Computed values

In-site Al complexed with added H near the boundary between amorphous Al2O3 and the (001) face of bixbyite In2O3, 6.6 Å into the bixbyite In2O3 from interface 1 | HISS (remark: one site in one model; shallow levels aren't counted; its depth differs with its charge) | net charge of the most stable defect state at E_F − E_V = 0 in bixbyite In2O3: 3 e | energetically favored defect charge for a Fermi energy at the bottom of the bixbyite In2O3 conduction band: 1 e